[r2SCAN+rVV10] PtTe2Br (space group C2/m): resistivity times mean free path along worst axis = 26.0 ×10⁻¹⁶ Ω m²
[DFT (r2SCAN)] Ag2Nb3AsS6 (space group Amm2): resistivity times mean free path along worst axis = 58.4 ×10⁻¹⁶ Ω m²
[DFT (r2SCAN)] Hf6CuSn2 (space group P-62m): resistivity times mean free path along worst axis = 45.3 ×10⁻¹⁶ Ω m²
[DFT (r2SCAN)] Ca2LaMg2In2 (space group R-3m): resistivity times mean free path along worst axis = 43.5 ×10⁻¹⁶ Ω m², spin polarisation of current = 29 %
[DFT (r2SCAN)] Y3Rh2Zn9 (space group Immm): resistivity times mean free path along worst axis = 25.7 ×10⁻¹⁶ Ω m²
[DFT (r2SCAN)] ScPdAl (space group P-62m): resistivity times mean free path along worst axis = 19.5 ×10⁻¹⁶ Ω m²
[DFT (r2SCAN)] La6Zn5Ge (space group Cmmm): resistivity times mean free path along worst axis = 27.4 ×10⁻¹⁶ Ω m²
[DFT (r2SCAN)] V2Mn3Ru3 (space group R3m): resistivity times mean free path along worst axis = 19.2 ×10⁻¹⁶ Ω m², spin polarisation of current = 14 %